Calculated properties

AgGaSeS (I212121); HSE06; volume 23.4 Å³/atom
RbCu5S3 (Pmma); r2SCAN; mass density 5.11 g/cc; formation energy ΔE_cp relative to the most competing phases 18 meV per atom; cohesive energy 3.69 eV atom⁻¹
βII-lithium orthovanadate, (120) surface plane; r2SCAN; specific surface energy 0.56 J m-2
ZrVGe (I4/mmm); r2SCAN; mass density 6.93 g/cc; formation energy ΔE_cp relative to the most competing phases -88 meV per atom; density of states at the Fermi level 0.39 per eV per atom
ZnSb2O4 (P42/mbc); AMSET without the carriers' screening of phonons (r2SCAN's bands fitted to HSE06's, with spin-orbit coupling); relative contribution of polar optical phonons to electron scattering in the pure crystal at 900 K 95 %; best-to-worst-axis S²σ ratio at 900 K from AMSET, at the electron concentration that maximizes the best-axis S²σ 11.6; AMSET power factor at 900 K and optimal electron doping along the most favourable axis 11.8 μW/(cm K²); AMSET n-type conductivity at 900 K for n = 10¹⁹ cm⁻³ 2 S/cm; μ_e (n = 10¹⁹ cm⁻³, 900 K, AMSET) 1 cm² V⁻¹ s⁻¹
Ti2CuSb3 (P-4m2); r2SCAN+rVV10 (remark: the magnetic order is undecided); maximum local magnetic moment 0.18 Bohr magnetons; net magnetization 0.05 T; absolute spin polarisation at the Fermi level 13 %
Cd3InAlO6 (R3m); HSE06; computed band-gap energy 1.47 eV
alpha-titanium nitride bromide (Pmmn); BSE on r2SCAN; linear dichroism in N K-edge XAS 2.72 Mb; energy of the first N K-edge peak below the conduction band minimum (BSE) -0.5 eV
Rb2ThMo3O12 (C2/c), (010) surface plane; r2SCAN; specific surface energy 0.30 J m-2
Na6OTe2 (P-3m1); r2SCAN; computed band-gap energy 2.01 eV
Sc3S4 (Cmmm); r2SCAN; G 55 GPa; modulus of elasticity 134 GPa
TiSn2O4 (P42/mbc); r2SCAN; mass density 5.38 g/cc; formation energy ΔE_cp relative to the most competing phases 23 meV per atom; cohesive energy 5.43 eV atom⁻¹